Computed values

AuCu3Sn4 (space group C2/m), (010) surface, 6.3 Å film | PBEsol | surface formation energy: 0.98 J/m²
Sr2Co2O5 (space group P4/mmm), neutral V_{Co} defect (14-fold site), 36-atom cell | SCAN (remark: doubtful) | electronic DOS in a window of about ±0.4 eV centered on the Fermi energy: 0.232 states/eV per atom | spin polarization near the Fermi level: -76.72 %
Si2GeO6 (space group C222) | SevenNet-l3i5 (machine-learned potential) | cell volume per atom: 14.9 A^3/atom
TlSbPBr (space group R3m) | PBEsol (remark: without LO-TO splitting) | highest phonon wavenumber at q = 0 (without LO–TO splitting): 282 cm-1
Sr2TiSnO6(100) slab (space group I4/m), 11.3 Å film | PBE0 | EA: 2.74 eV
orthorhombic CsAgCl2 | PBE+D4 | theoretical Eg (direct): 2.633 eV
HgP4 (space group P21/c), neutral P vacancy (next to 2 P), 40-atom cell, P-rich | PBEsol | formation enthalpy: 1.10 eV
RbBSe3(010) slab (space group P21/c), 6.1 Å film | HSE06@PBE | theoretical Eg (direct): 2.912 eV
Ga3P2As(11-20) slab (space group P3m1), 5.8 Å film | LDA | average nearest-neighbor distance ⟨dNN⟩: 2.335 angstrom | vertical distance between the film's topmost and bottommost nuclei: 4.473 angstrom | minimum nearest-neighbour distance: 2.301 angstrom
rutile-type chromium dioxide(100) slab, 6.6 Å film | PET-OMat-S (machine-learned potential) | surface formation energy: 1.23 J/m²
alpha-quartz germania(0001) slab, 7.6 Å film | PBE+D3(BJ) | IP: 8.20 eV
KLiTaNbO6 (space group R3) | SevenNet-0 (machine-learned potential) | C11: 107.6 GPa | C12: 39.73 GPa | C13: 22.12 GPa | C33: 164.0 GPa | C44: -122.5 GPa | maximum zone-centre phonon frequency ω_max of the modelled cell: 898.8 cm-1